According to PBEsol+DMFT, tetragonal Cs2NbOF5 (I4mm) has a largest lasting moment of a d shell in the paramagnet of 0.031 μB and a largest instantaneous moment of a d shell of 1.261 μB.

At the DFT-PBEsol level, monoclinic RuPSe (P21/c) (remark: without LO-TO splitting) shows a highest zone-center phonon frequency of 392 cm⁻¹.

According to DFT-PBEsol, Sc3AlC (Cmmm) (remark: doubtful) has a resistivity at 300 K of 76 μΩ cm.

According to r²SCAN+D3(BJ), W3MoS5Se3 (P3m1) (+0.8% uniaxial strain along [11-20]) (remark: without LO-TO splitting) has a highest zone-center phonon frequency of 465 cm⁻¹.

At the DFT-r2SCAN level, hexagonal Sr4Ta2O9 (P63/m) shows a volume of 16 Å³ per atom.

According to r²SCAN+D3(BJ)-ATM, tetragonal HfTa2Mo3C6 (P4/mmm) has a formation energy of -0.4 eV per atom.

At the PET-MAD-S 1.6 (machine-learned potential) level, monoclinic Pd2InF8 (C2/m) (uniaxial [010] strain of -1%) shows a lowest optical phonon at the zone centre (negative if imaginary) of 66.32 cm⁻¹.

At the DFT-PBEsol level, tetragonal Mg2CuGaSe4 (I-42m) shows a hole mass (harmonic mean over directions) of 0.424 m_e, a shear modulus (Hill average) of 19.79 GPa, a Young's modulus (Hill average) of 53.25 GPa, an elastic constant C11 of 72.10 GPa and an elastic constant C12 of 50.07 GPa.

At the DFT-PBEsol level, Ga2Se2Te (I41md) shows a computed band gap of 1.6 eV.

According to DFT (LDA), cubic Ti3Ga (Pm-3n) has a formation energy of -0.4 eV per atom.

At the DFT-r2SCAN level, rhombohedral BaMgF2 (R-3m) shows a density of states within about 0.2 eV of the Fermi level of 0.100 states/eV per atom.

At the DFT-r2SCAN level, orthorhombic CaInAuAl (Cmc21) shows a computed band gap of 0.0 eV.